First-principles data

crystal & system & method & shortest nonbonded H···W distance between adsorbate H and surface W [Å] & largest adsorption-induced change in C-H bond length [Å] & largest change in C–C bond distance upon adsorption [Å] \\
\hline
C2H6 adsorbed on W(110)-(2×1)-O with 0.5 ML O in threefold hollows & coverage 0.88 per nm², intact & r2SCAN+rVV10 & 2.84 & 0.009 & -0.004 \\